First-principles data

1. SO (space group P31): r2SCAN+rVV10 formation energy per atom -0.77 eV/atom
2. CoFeSe3 (space group C2/c): r2SCAN+rVV10 formation energy per atom -0.27 eV/atom
3. monoclinic Sn3MoO6 (space group P2_1): r2SCAN+rVV10 formation energy per atom -1.60 eV/atom
4. orthorhombic Ti2GeO5 (space group Pnma): r2SCAN+U formation energy per atom -2.70 eV/atom
5. triclinic Ge3Se7 (space group P1): r2SCAN+rVV10 formation energy per atom -0.26 eV/atom
6. monoclinic SrMn(CO3)2 (space group P2_1): r2SCAN+U formation energy per atom -2.19 eV/atom
7. tetragonal Ir3Cu5 (space group P4/n): r2SCAN meta-GGA formation energy per atom 0.14 eV/atom
8. SrAlSi5O2N7 (space group P1): r2SCAN+rVV10 formation energy per atom -1.80 eV/atom
9. YMo3(BO3)4 (space group R32): r2SCAN+U formation energy per atom -2.60 eV/atom
10. TiVMoSe5 (space group P-3): r2SCAN+rVV10 formation energy per atom -1.02 eV/atom
11. monoclinic Cu2Hg2SnSe5 (space group C2): r2SCAN+rVV10 formation energy per atom -0.29 eV/atom
12. monoclinic ZrO(NO3)2 (space group P2_1/m): r2SCAN+rVV10 formation energy per atom -1.29 eV/atom
13. triclinic TiNb2O4 (space group P1): r2SCAN+U formation energy per atom -2.73 eV/atom
14. Ni2Sc2Te5 (space group P-1): r2SCAN+rVV10 formation energy per atom -0.77 eV/atom
15. cubic Mn2BeAl (space group F-43m): r2SCAN meta-GGA formation energy per atom -0.11 eV/atom
16. monoclinic Ru2IrO7 (space group P2_1/c): r2SCAN+rVV10 formation energy per atom -1.02 eV/atom
17. rhombohedral Hf3WN6 (space group R3): r2SCAN meta-GGA formation energy per atom -1.47 eV/atom
18. Nd2PdPb (space group Pmn21): r2SCAN meta-GGA formation energy per atom -0.77 eV/atom
19. Sr2ThSe4 (space group P21/c): r2SCAN meta-GGA formation energy per atom -2.19 eV/atom
20. rhombohedral Cr2SiOSe4 (space group R3m): r2SCAN+rVV10 formation energy per atom -1.14 eV/atom
21. tetragonal CuVN2 (space group I-42d): r2SCAN meta-GGA formation energy per atom -0.55 eV/atom
22. Ca3La2N4 (space group P-3m1): r2SCAN meta-GGA formation energy per atom -0.99 eV/atom
23. monoclinic V3NiSb5 (space group Pm): r2SCAN+rVV10 formation energy per atom -0.22 eV/atom
24. monoclinic BiNiO2F (space group Cm): HSE06+D3 formation energy per atom -1.60 eV/atom